First-principles data

PBEsol on HSE06 geometries run on polar orthorhombic HfO₂ (#29), substitutional W on the Hf site (W_Hf), charge +1, spin 1/2, about C1 symmetry, nucleus: O with 1 W at 1.93 Å and 2 Hf at 2.21 to 2.22 Å, 1.93 Å from the atom with the most spin (remark: the electron may be partly the host's own) finished: isotropic part of the ¹⁷O hyperfine tensor = 1.90 MHz, axial component of the ¹⁷O hyperfine tensor, (A∥ − A_iso)/2 = -9.16 MHz, quadrupolar coupling constant χ of oxygen-17 = 3.67 MHz, atomic spin population (Voronoi partitioning) = 0.068 electrons
r2SCAN on HSE06 geometries run on β-Ga₂O₃, complex formed by interstitial Li and substitutional Ca on the Ga site (Liᵢ–Ca_Ga), charge +1, spin 1/2, on the Ga site with 6 O at a mean 2.00 Å, about C1 symmetry, nucleus: O with 3 Ga at 1.86 to 1.95 Å, 2.77 Å from the atom with the most spin (remark: in a test radical the isotropic part was over 25% off the all-electron value) finished: isotropic part of the ¹⁷O hyperfine tensor = -9.00 MHz, axial component of the ¹⁷O hyperfine tensor, (A∥ − A_iso)/2 = -9.81 MHz
r2SCAN on HSE06 geometries run on monoclinic ZrO₂ (#14), complex formed by substitutional N on the O site and substitutional Hf on the Zr site (N_O–Hf_Zr), charge +2, spin 1/2, on the O site with 3 Zr at a mean 2.09 Å, about C1 symmetry, nucleus: O with 3 Zr at 2.07 to 2.17 Å, 2.63 Å from the atom with the most spin (remark: in a test radical the isotropic part was over 25% off the all-electron value) finished: isotropic part of the ¹⁷O hyperfine tensor = -6.88 MHz, axial component of the ¹⁷O hyperfine tensor, (A∥ − A_iso)/2 = -5.33 MHz
r2SCAN on HSE06 geometries run on HfZrO4 (Pc), Si on Hf's site next to W on Hf's site, polar orthorhombic phase, Hf and Zr in alternate (001) planes, charge +1, spin 1/2, about C1 symmetry, nucleus: O with 1 W at 1.97 Å, 1 Hf at 2.18 Å and 1 Zr at 2.22 Å, 1.97 Å from the atom with the most spin (remark: in a test radical the isotropic part was over 25% off the all-electron value) finished: isotropic part of the ¹⁷O hyperfine tensor = -4.86 MHz, axial component of the ¹⁷O hyperfine tensor, (A∥ − A_iso)/2 = -7.77 MHz